Calculated properties

compound  space group  case  functional  remark  result
trigonal V2N  P-31m, No. 162  vacancy-mediated silicon diffusion, on the V sublattice, in a pair with one V vacancy  RPBE on r2SCAN geometries  the same calculation in r2SCAN missed its lab check  diffusion activation energy at constant vacancy concentration 1.99 eV
a-In-Ga-O (cation ratio In:Ga = 1:2)  -  O atom (bonded to 2 In and 1 Ga; 2.61 Å from the defect) at an O vacancy holding two H (charge +2; as one H on metal and a hydroxyl; the missing O was bonded to 2 Ga; nearest metals Ga at 1.8 Å, Ga at 2.0 Å, Ga at 2.7 Å, In at 3.3 Å and In at 3.5 Å)  HSE06 on r2SCAN geometries  such values missed their lab check; a learned potential made the glass  ¹⁷O QCC (C_Q) 5.99 MHz
clean CoSi2(111) with the surface stacking sequence Si/Co/Si  -  Cl atom (bonded to Mo, and to Si and Co of the surface) of intact adsorbed MoOCl4, coverage 0.91 × 10¹⁴ cm⁻²  r2SCAN+rVV10  partly dissociated, with a bond stretched by over 18%; at best metastable, as a reacted form is lower  internuclear distance of the chlorine-molybdenum bond 2.84 Å; adsorbate–surface Cl–Si bond length 2.32 Å; adsorbate–surface Cl–Co bond length 2.36 Å; Δz above the uppermost heavy atom of the adsorbate-free surface 1.7 Å
rhombohedral LaAlO3  R-3c  Ca on La's site next to interstitial H, charge 0, C1 symmetry, atom: the defect's H, with 1 O, 1 Ca and 1 La as neighbours  DFT (r2SCAN)  -  single-atom spring constant k_max along the stiffest direction with all other atoms clamped 35.9 eV/Å²; second-largest eigenvalue of the single-atom Hessian (all other atoms frozen) 4.38 eV/Å²; self-force constant along the softest principal axis with the rest of the lattice frozen 3.64 eV/Å²; harmonic zero-point energy difference (H minus D) 92 meV
the reaction Ti(CH3)2Cp2(g) + 2/3 Si3H8(g) → TiSi2(s) + 2 CpH(g) + 1/2 C2H4(g) + 5/3 H2(g) + CH4(g)  -  -  ωB97M(2) with measured sublimation enthalpies and rev-vdW-DF2's formation energy of the solid  the same calculation in ωB97M-V missed its lab check  heat of reaction at 298 K (ΔH) -0.57 eV
a-Ga-Zn-O (cation ratio Ga:Zn = 5:1)  -  O atom (bonded to 3 Ga and 1 Zn at 1.88 to 2.33 Å), quenched structure 4, no defects  r2SCAN with semicore states  such values missed their lab check; a learned potential made the glass  ¹⁷O QCC (C_Q) 3.67 MHz
rutile SnO2(110) hydroxylated to 4.7 terminal OH and 4.7 bridging OH per nm²  -  O atom (in HO2; bonded to H and O; accepting an H bond from O, donating an H bond to O) of the adsorbed product of the step OH* + H2O2 → OOH* + H2O, coverage 0.78 × 10¹⁴ cm⁻²  PBEsol ΔSCF on r2SCAN+rVV10 geometries  not checked against measurements; the product may have lower forms  O 1s XPS chemical shift vs. O bonded to both H and O in the free H2O2 molecule -2.52 eV
cubic C  Fd-3m, No. 227  aluminum–nitrogen defect pair (AlC–NC), charge -1, spin 1/2, about Cs symmetry, nucleus: Al with 1 N at 1.71 Å and 3 C at 1.78 to 1.80 Å, part of the defect, 2.64 Å from the atom with the most spin  PBEsol on HSE06 geometries  the isotropic part lacks core polarization  isotropic ²⁷Al HFCC -0.38 MHz; ²⁷Al anisotropic hyperfine constant b (A∥ = a + 2b) 0.80 MHz
HfZrO4  Pc  Mg on Hf's site next to a vacancy of O, polar orthorhombic phase, Hf and Zr in alternate (001) planes, charge +1, spin 1/2, on the O site with 2 Hf and 1 Zr at a mean 2.11 Å, about C1 symmetry, nucleus: O with 1 Hf at 2.09 Å and 2 Zr at 2.09 to 2.15 Å, 2.62 Å from the atom with the most spin  hybrid DFT (HSE06)  this charge is never the stable one  ¹⁷O A-tensor eigenvalue of smallest magnitude -0.37 MHz; intermediate-magnitude principal value of the ¹⁷O hyperfine tensor -0.58 MHz; ¹⁷O A-tensor eigenvalue of largest magnitude -16.4 MHz; core spin-polarisation contribution to A_iso(¹⁷O) 4.14 MHz
a-Ga-Zn-O (cation ratio Ga:Zn = 1:1)  -  Zn atom (bonded to 4 O; 1.91 Å from the defect) at an O vacancy (charge +2; the missing O was bonded to 1 Ga and 2 Zn; nearest metals Zn at 1.9 Å, Ga at 2.4 Å, Zn at 2.4 Å, Ga at 2.7 Å and Zn at 2.8 Å)  DFT (r2SCAN)  not checked against measurements; a learned potential made the glass; without the cell's charged background, about 0.2 eV higher per unit of positive charge; with the core hole its sign may differ  initial-state Zn 1s core-level shift (CLS) from the mean Zn binding energy in the defect-free film 0.36 eV; ΔEB(Zn 1s, initial state) with respect to the same site in the defect-free cell 0.65 eV
fluorine interstitial close to the amorphous Al2O3/amorphous InGaZn4O7 interface  -  0.1 Å from interface 1 in a-Al2O3, coordinated by 1 Al and 1 Zn in the +1 charge state and by 2 Al in the -1 charge state  hybrid DFT (HSE06)  one site in one model; a metastable level; the glass itself may hold the carrier; includes a wider rearrangement of the stack; involves a charge at which the stack's own anions bond to each other; the defect moves or rebonds away from this site; not converged with the cell's size; this method missed its lab check; includes rebonding  configuration-coordinate difference ΔQ between the +1 and 0 charge states 12.6 amu^½ Å
amorphous HfOF2  -  reaction Hf* + F* + C2H6(g) → Hf(C2H5)* + HF(g) at a top Hf atom (originally bonded to 6 F), 1.39 nm² cell  HSE06-D3(BJ)//r2SCAN+rVV10  not checked against measurements; a state may be metastable; one site of one small amorphous model  ligand uptake energy (negative = exothermic) 2.27 eV
MgZnO2  Pmc21  Ge on Mg's site, an ordered alloy, with the pure elements as reservoirs  hybrid DFT (HSE06)  not checked against measurements  defect formation energy with EF halfway between the VBM and CBM 1.45 eV; favoured charge state with the Fermi energy at the middle of the band gap 2 e; defect formation energy ΔHD,q (q = +2, EF = EV) -2.41 eV
PtSSe (S-Pt-Se upward) stacked on GaS in the AbbA CbA configuration  -  stacking sequence read from the bottom up, capital letters denote anions, lattice-matched by strain  DFT (LDA)  not checked against measurements  calculated bandgap energy 0.96 eV
layer of (100)-oriented o-Hf0.5Zr0.5O2 with an amorphous SiO2 underlayer  -  Zr atom (bonded to 6 O at 1.97 to 2.23 Å; 2.4 Å from the defect's centre; 3.8 Å into the orthorhombic Hf0.5Zr0.5O2 from the interface) at an O vacancy (charge +2; 5.9 Å into the orthorhombic Hf0.5Zr0.5O2 from the interface) in a stack  HSE06 ΔSCF  atoms' shifts narrowly missed their lab check; one small model of the interface; the alloy is an ordered stand-in  Zr 3d core-level shift vs. the average line in pristine orthorhombic Hf0.5Zr0.5O2 0.31 eV
dimerized Ge(100) (2×1) with a monolayer of H, one on each dimer atom  -  C atom (in C6H18N3Ti; bonded to 3 H and N; one of 6 alike) of the adsorbed product of the step Ge-H* + Ti(NMe2)4 → Ge-Ti(NMe2)3* + HNMe2, coverage 0.78 × 10¹⁴ cm⁻²  r2SCAN ΔSCF on r2SCAN+rVV10 geometries  its lab check passed, but had no case like this; the product may have lower forms  binding energy Eb of the carbon 1s level with respect to the vacuum level of the surface without adsorbates (calibrated to one measured line) 290.88 eV
bilayer of SnSSe (S-Sn-Se from the bottom) on SnSSe (Se-Sn-S from the bottom) in AcB BaC stacking  -  anion positions in capital letters, lowest atomic plane first  r2SCAN+rVV10  not checked against measurements  ΔE vs. AcB CbA stacking 70.67 meV per unit cell; vertical separation between the closest atomic planes of neighboring layers 3.781 Å
a-Ga-Zn-O (cation ratio Ga:Zn = 1:2)  -  O atom (neighbours Ga at 1.85 Å (which has 4 O), Ga at 1.92 Å (4 O), Zn at 1.96 Å (4 O); 2.76 Å from the defect) at an O vacancy (charge 0; the missing O was bonded to 2 Ga and 1 Zn; nearest metals Zn at 1.5 Å, Ga at 1.9 Å, Ga at 2.4 Å, Zn at 3.2 Å and Zn at 3.4 Å), broadened by 1 eV, energy scale aligned to the experimental peak of ZnO  r2SCAN with half a core hole  such values missed their lab check; a learned potential made the glass  O K-edge absorption onset at a cross section of 0.25 Mb 532.31 eV; absorption-weighted mean photon energy ⟨E⟩ at the O K edge from 528 to 548 eV 538.96 eV; oxygen K-edge absorption peak energy (1st of 3 peaks) 534.5 eV; O K-edge absorption peak energy (2nd of 3 peaks) 538.5 eV; O K-edge absorption peak energy (3rd of 3 peaks) 541.8 eV
gas-phase dissociative ionization e⁻ + SbH2(NEt2) → SbH(NEt2) + H⁺ + 2 e⁻  -  -  r2SCAN-D4//ωB97X-D3(BJ)  not checked against measurements  thermodynamic threshold (T = 0 K) 16.12 eV
uncoated NiAl(110) substrate  -  ordered monolayer of the alkyne C6H10 (R-C≡CH → RCC* + ½ H2, R = butyl)  rev-vdW-DF2  not checked against measurements; a small difference, which magnifies errors  incremental reaction energy per added molecule (3.46 → 4.33 nm⁻², negative if exothermic) -1.9 eV
Ta  Im-3m  Ge on Ta's site at the 1/2⟨111⟩ 71° mixed dislocation, Burgers vector 1/2⟨111⟩, line along ⟨111⟩, glide plane (110), one defect per 8.5 Å of line  DFT (PBEsol)  the same calculation in r2SCAN missed its lab check  defect–dislocation binding energy, positive for attraction 0.91 eV
the reaction Ni(CH2CHCH2)2* → Ni(CH2CHCH2)(CH2CHCH)* + H* on Ni/Si-terminated NiSi(111) precovered with 2.6 N(CH3)2 per nm²  -  1.16 nm² cell  harmonic transition-state theory on rev-vdW-DF2  this method missed its lab check on clean surfaces' barriers; the layer rearranges into a higher form than its reference, and a lower one may exist; any barrier to entering the layer is left out; may be too fast, as any rise to the separated fragments isn't counted  log₁₀ of the reaction probability per gas-surface collision at 300 °C, without blocking by the layer 0.0
bare Al(111)  -  etch step CF4(g) → CF2 (on 1 Al) + 2 F (each on 1 Al) (CF4 breaking its C-F bond), 1.10 nm² cell  r2SCAN+rVV10  -  ΔE_ZPE for the barrier measured from the adsorbed state -0.08 eV; zero-point vibrational energy correction to the TS energy, with separated reactants as the zero of energy -0.07 eV; zero-point energy contribution to the adsorption energy prior to reaction 0.01 eV; zero-point contribution to the reaction energy, referenced to the separated reactants and taken to the product -0.12 eV
CCO* dissociation into CO* and C* on Rh(100)  -  -  r2SCAN+rVV10//rev-vdW-DF2  the same calculation in rev-vdW-DF2 missed its lab check  Ea from the adsorbed reactant 0.38 eV
SiH3(NiPr2) + clean bixbyite In2O3(111) system  -  coverage 0.56 per nm², reacted: its Si on 1 O, rearranged, and in the adsorbate 1 Si-H bond opened and 1 N-H bond formed, and in the surface 1 In-O bond opened  RPBE-D3//r2SCAN+rVV10  not checked against measurements; electrons probably enter the slab's conduction band, so it's sensitive to the cell and method; other products may be lower  E_ads for reactive adsorption from the gas phase (negative if exothermic) -3.08 eV
reaction of In(CH3)I2 with HI to form InI3 and CH4 in the gas phase  -  -  transition-state theory with Eckart tunneling on PBE0-D3(BJ)//ωB97X-D3(BJ)  the same calculation in ωB97M-V missed its lab check on rates  log10 of the bimolecular rate constant in cm³/(molecule·s) at 100 °C (high-pressure limit) -18.8; log10 of the bimolecular rate constant in cm³/(molecule·s) at 200 °C (high-pressure limit) -17.8; log10 of the bimolecular rate constant in cm³/(molecule·s) at 300 °C (high-pressure limit) -17.1; log10 of the bimolecular rate constant in cm³/(molecule·s) at 400 °C (high-pressure limit) -16.5
bare m-HfO2(-111) surface  -  surface O atom (bonded to 2 Hf, and to Ti of the adsorbate; 0.1 Å above the adsorbate-free surface's top heavy atom) beside the adsorbed product of the step Ti(OiPr)4 → Ti(OiPr)3* + OiPr*, coverage 0.76 × 10¹⁴ cm⁻²  HSE06 ΔSCF on r2SCAN+rVV10 geometries  its lab check passed, but had no case like this; the product may have lower forms  binding energy Eb of the oxygen 1s level with respect to the vacuum level of the surface without adsorbates (calibrated to one measured line) 535.27 eV; binding energy offset of the oxygen 1s photoemission peak from the substrate's own peak -0.22 eV
clean Pd(111)  -  ordered monolayer of the phosphonic acid C4H11O3P (R-PO(OH)2 → RPO3H* + ½ H2, R = butyl), areal density 4.36 nm⁻², 2-molecule supercell  optB88-vdW on rev-vdW-DF2 geometries  not checked against measurements; r2SCAN+rVV10's magnetism here may be an artefact; noisy by about 0.05 eV  work function of the surface without the monolayer 5.57 eV
beta-Ga2O3  C2/m  F on O's site next to Zn on Ga's site, charge +1, spin 1/2, on the Ga site with 4 O at a mean 1.84 Å and the O site with 3 Ga at a mean 1.91 Å, about C1 symmetry, nucleus: Zn with 3 O at 1.86 to 1.96 Å and 1 F at 2.02 Å, part of the defect, 1.96 Å from the atom with the most spin  hybrid DFT (HSE06)  the isotropic part lacks core polarization  principal component of A(⁶⁷Zn) with the smallest absolute value -10.3 MHz; intermediate-magnitude principal value of the ⁶⁷Zn hyperfine tensor -10.8 MHz; ⁶⁷Zn principal hyperfine coupling constant (largest in magnitude) -13.6 MHz
a-In-Zn-O (cation ratio In:Zn = 1:2)  -  O atom (neighbours Zn at 1.92 Å (which has 4 O), Zn at 1.98 Å (4 O), Zn at 1.98 Å (4 O), Zn at 1.99 Å (4 O)), no defects, quench no. 7, restructured to lower energy, spectral broadening 1 eV, energy calibration based on the experimental peak position of ZnO  r2SCAN with half a core hole  such values missed their lab check; a learned potential made the glass  O K-edge absorption onset at a cross section of 0.25 Mb 531.95 eV; absorption-weighted mean photon energy ⟨E⟩ at the O K edge from 528 to 548 eV 539.14 eV; oxygen K-edge absorption peak energy (1st of 4 peaks) 534.3 eV; O K-edge absorption peak energy (2nd of 4 peaks) 537.7 eV; O K-edge absorption peak energy (3rd of 4 peaks) 542.6 eV; O K-edge XAS peak position (4th of 4 peaks) 546.5 eV
a-In-Ga-O (cation ratio In:Ga = 2:1)  -  In atom (with a share of the trapped electrons; neighbours O at 2.07, 2.16, 2.33 and 2.63 Å; nearest metal In at 2.94 Å; 2.13 Å from the defect) at interstitial H (charge -1; as a hydroxyl; nearest metals In at 2.1 Å, In at 2.4 Å, In at 2.4 Å, In at 2.7 Å and In at 2.8 Å)  HSE06 on r2SCAN geometries  such values missed their lab check, which had only other elements; a learned potential made the glass; the structure isn't a minimum in HSE06; it may ionize in a larger cell; metals trap two of the electrons, and in HSE06 such forms are almost never as stable as charge +1; the sign means little, as η is near 1  indium-115 quadrupolar coupling C_Q 325 MHz; quadrupolar asymmetry 0.90
NO adlayer on Al-terminated D0₂₃ ZrAl3(110)  -  simulation cell of 1.47 nm² in the surface plane  r2SCAN+rVV10//rev-vdW-DF2  not checked against measurements; the surface itself rearranges  integral adsorption energy per adsorbate at 8.2 nm⁻² (negative if bound) -2.59 eV